Calculations on the orthorhombic lanthanum titanium trioxide(001) surface [No. 62] (film thickness 8.3 Å) with SevenNet-l3i5 (machine-learned potential) yield a surface energy per unit area of 0.90 J/m². With r²SCAN+rVV10, we obtain for the orthorhombic FeCoB₂(010) surface [No. 38] (film thickness 4.3 Å) (remark: doubtful) a WF of 4.64 eV. With HSE06@PBE, we obtain for the (11-20) surface of Cd3S2Se [P3m1] (8.5 Å film) a calculated electronic band gap of 2.34 eV. Calculations on Zr substituting for Ta (ZrTa) in C15 TaCo₂ (1 in every 8 substituted) with rSCAN yield an electronic DOS in a window of about ±0.4 eV centered on the Fermi energy of 1.025 states/eV per atom, a spin polarisation of the electronic states near the Fermi level of 1.35 % and a highest spin moment of any atom of 1.386 Bohr magnetons. With PBE, we obtain for As substituting for P in CdSnPSb [R3m] (1 in 7) a substitution energy E_sub of -0.08 eV. With PBEsol, we obtain for a neutral Ge-on-W antisite in W2MoGeSi5 [Fmm2] (27-atom cell, from the pure elements) (remark: doubtful: it includes the strain energy of another functional's geometry) an E_f of 5.04 eV. With r2SCAN, we obtain for the tetragonal B₂Te₅(100) surface [No. 87] (film thickness 7.6 Å) an electron affinity of 4.06 eV. With SevenNet-l3i5 (machine-learned potential), we obtain for a neutral vacancy on the Na sublattice (VNa) (site 7 of 7) in triclinic Na₇Al₃O₈ [No. 2] (36-atom supercell, referenced to the pure elements) an E_f of 2.61 eV. With r²SCAN+D3(BJ)-ATM, we obtain for a neutral vacancy on the Te sublattice (VTe) (next to 1 Hf and 2 Pt) in a sheet of HfPtSe₂Te₂ (36-atom supercell) (remark: doubtful) a WF of 4.91 eV. With vdW-DF2, we obtain for O substituting for N (ON) (site 3 of 3) in rhombohedral ordered Sc₀.₈In₀.₂N [No. 166] (20% O doping) a calculated largest eigenvalue gap in the neighborhood of the Fermi level of 0.924 eV and a calculated E_gap (HOMO-LUMO) of 0.000 eV. Calculations on Bi substituting for Sn in SnSiO4 [Cmmm] (1 in 4) with r2SCAN (remark: doubtful: it includes the strain energy of another functional's geometry) yield a substitution energy E_sub of 4.11 eV. With PBEsol, we obtain for Si2N2O [Cmc21] a calculated E_g (direct) of 4.763 eV.